[r²SCAN+rVV10] Na2SrSbH in I4/mcm: hole mass in the heaviest direction = 2.40 mₑ, holes' distance to the next band at their edge = 0.00 eV, electrons' least distance to the next band, among the states near their edge = 0.00 eV, holes' least distance to the next band, among the states near their edge = 0.00 eV, distance from the electrons' edge to the other spin's = 0.00 eV, distance from the holes' edge to the other spin's = 0.00 eV
[r²SCAN+rVV10] K2HgO2 in I4/mmm: hole mass in the heaviest direction = 40.37 mₑ, holes' distance to the next band at their edge = 0.00 eV, electrons' least distance to the next band, among the states near their edge = 1.97 eV, holes' least distance to the next band, among the states near their edge = 0.00 eV, distance from the electrons' edge to the other spin's = 0.00 eV, distance from the holes' edge to the other spin's = 0.00 eV
[DFT (r2SCAN)] InNbO3 in R3m: hole mass in the heaviest direction = 0.55 mₑ, electrons' least distance to the next band, among the states near their edge = 0.00 eV, distance from the electrons' edge to the other spin's = 0.00 eV, distance from the holes' edge to the other spin's = 0.00 eV, mean mass of the heavier carrier = 1.74 mₑ
[DFT (r2SCAN)] beta-gallium selenide: hole mass in the heaviest direction = 1.39 mₑ, holes' distance to the next band at their edge = 1.25 eV, electrons' least distance to the next band, among the states near their edge = 0.17 eV, holes' least distance to the next band, among the states near their edge = 1.07 eV, mean electron mass within the layers in r2SCAN = 0.23 mₑ [expt.: hole mass = 0.8 m_e (hexagonal, in the basal plane)]
[DFT (r2SCAN)] tetragonal germanium dioxide: hole mass in the heaviest direction = 1.885 mₑ, holes' distance to the next band at their edge = 0.82 eV
[DFT (r2SCAN)] TlNbO3 (thallium niobate) in Fd-3m: hole mass in the heaviest direction = 1.07 mₑ, holes' distance to the next band at their edge = 0.00 eV, electrons' least distance to the next band, among the states near their edge = 2.47 eV, holes' least distance to the next band, among the states near their edge = 0.00 eV, distance from the electrons' edge to the other spin's = 0.00 eV, distance from the holes' edge to the other spin's = 0.00 eV
[DFT (r2SCAN)] In2ZrSi3O9 in P6_3/m: hole mass in the heaviest direction = 1.37 mₑ, holes' distance to the next band at their edge = 0.42 eV, electrons' least distance to the next band, among the states near their edge = 0.34 eV, holes' least distance to the next band, among the states near their edge = 0.17 eV, distance from the electrons' edge to the other spin's = 0.00 eV, distance from the holes' edge to the other spin's = 0.00 eV
[r²SCAN+rVV10] CuInSi2As4 in I-4: hole mass in the heaviest direction = 0.47 mₑ, holes' distance to the next band at their edge = 0.14 eV, electrons' least distance to the next band, among the states near their edge = 0.13 eV, holes' least distance to the next band, among the states near their edge = 0.07 eV, mean mass of the heavier carrier = 0.41 mₑ, contrast between the electrons' and the holes' directions = 2.1
[DFT (r2SCAN)] AgSbSe2 (silver antimony selenide) in Fd-3m: hole mass in the heaviest direction = 0.36 mₑ, holes' distance to the next band at their edge = 0.01 eV, electrons' least distance to the next band, among the states near their edge = 0.00 eV, holes' least distance to the next band, among the states near their edge = 0.00 eV, distance from the electrons' edge to the other spin's = 0.00 eV, distance from the holes' edge to the other spin's = 0.00 eV
[DFT (r2SCAN)] chalcopyrite copper gallium diselenide: hole mass in the heaviest direction = 0.74 mₑ, holes' distance to the next band at their edge = 0.11 eV, electrons' least distance to the next band, among the states near their edge = 1.49 eV, holes' least distance to the next band, among the states near their edge = 0.03 eV, mean mass of the heavier carrier = 0.63 mₑ [expt.: hole mass = 1.2 m_e]
[r²SCAN+rVV10] Sr2PbSe3 in P4/mmm: hole mass in the heaviest direction = 0.25 mₑ, holes' distance to the next band at their edge = 0.11 eV, electrons' least distance to the next band, among the states near their edge = 0.00 eV, holes' least distance to the next band, among the states near their edge = 0.01 eV, distance from the electrons' edge to the other spin's = 0.00 eV, distance from the holes' edge to the other spin's = 0.00 eV
[r²SCAN+rVV10] Ac2O2Te in P-3m1: hole mass in the heaviest direction = 3.60 mₑ, holes' distance to the next band at their edge = 0.00 eV, electrons' least distance to the next band, among the states near their edge = 2.57 eV, holes' least distance to the next band, among the states near their edge = 0.00 eV, distance from the electrons' edge to the other spin's = 0.00 eV, distance from the holes' edge to the other spin's = 0.00 eV
[DFT (r2SCAN)] Sr(N3)2 in Fddd: hole mass in the heaviest direction = 28.01 mₑ, holes' distance to the next band at their edge = 0.38 eV, least vertical distance from the electrons' band to the next, near its edge = 0.55 eV, holes' least distance to the next band, among the states near their edge = 0.00 eV
[r²SCAN+rVV10] β-copper(I) iodide in P-3m1: hole mass in the heaviest direction = 2.99 mₑ, holes' distance to the next band at their edge = 0.00 eV, electrons' least distance to the next band, among the states near their edge = 1.33 eV, holes' least distance to the next band, among the states near their edge = 0.00 eV, mean electron mass within the layers = 0.31 mₑ [expt.: CuI (γ, F-43m): hole mass = 1.4 m_e]
[r²SCAN+rVV10] gamma-silver sulfide iodide: hole mass in the heaviest direction = 1.27 mₑ, holes' distance to the next band at their edge = 0.71 eV, electrons' least distance to the next band, among the states near their edge = 1.65 eV, holes' least distance to the next band, among the states near their edge = 0.42 eV, mean mass of the heavier carrier = 1.27 mₑ
[r²SCAN+rVV10] Cd3PCl3 in P-3m1 (remark: or more): hole mass in the heaviest direction = 50 mₑ